Computed values

vitreous Al2O3, reaction Al-O + H2O → Al-OH + H-O of one molecule with one Al-O bond, molecule adsorbed but not yet reacted at one 1.78 Å bond chosen as representative, with 5 O around the target Al and 3 Al around the leaving O, at 129° and 136° to the bond
functional: r2SCAN+rVV10
remark: a learned potential made the glass; other bonds change too
Bader charge of the attacked Al: 2.51 e
Bader charge of the leaving O: -1.67 e
Bader charge of the molecule's O: -1.36 e
Bader charge of the transferred H: 0.64 e

vitreous AlN, reaction Al-N + HCl → Al-Cl + H-N of one molecule with one Al-N bond, at one 1.9 Å bond picked as typical, with the attacked Al bonded to 4 N, and the leaving N to 4 Al at angles of 112°, 116° and 121° to the bond, in the product
functional: r2SCAN+rVV10
remark: a learned potential made the glass; other bonds change too; the molecule falls apart with no barrier; the attacked bond doesn't fully break
Bader charge of the attacked Al: 2.42 e
Bader charge of the leaving N: -2.02 e
Bader charge of the molecule's Cl: -0.90 e
Bader charge of the transferred H: 0.37 e

vitreous HfAl2O5, reaction Al-O + NH3 → Al-NH2 + H-O of one molecule with one Al-O bond, at one 1.79 Å bond picked as typical, with the attacked Al bonded to 4 O, and the leaving O to 1 Al and 2 Hf at angles of 120° and 128° to the bond, in the product
functional: r2SCAN+rVV10
remark: a learned potential made the glass; other bonds change too; the attacked bond doesn't fully break
Bader charge of the attacked Al: 2.50 e
Bader charge of the leaving O: -1.42 e
Bader charge of the molecule's N: -1.53 e
Bader charge of the transferred H: 0.63 e